Simulation summary

* Ga$_3$Cm(BO$_3$)$_4$ (space group #155): r2SCAN formation enthalpy -2.56 eV/atom
* PoF4 (space group I41/amd): r2SCAN shifted to the HSE06 gap real part of the refractive index at 589 nm with the electric field perpendicular to c 1.83, c-axis refractive index at 589 nm 1.79
* Tl$_2$Ba$_4$Cu$_2$HgO$_{10}$ (space group #139): HSE06 size of the largest magnetic moment inside any copper atomic sphere 0.65 μ_B
* Pd4GeSe8 (space group R-3m): r2SCAN cell volume per atom 22.2 A^3/atom